Mg3Ag2Zn7 in R-3m by r2SCAN meta-GGA -> formation energy -0.12 eV/atom
Ag2CaSr in P4/mmm, no. 123 by r2SCAN meta-GGA -> formation energy -0.24 eV/atom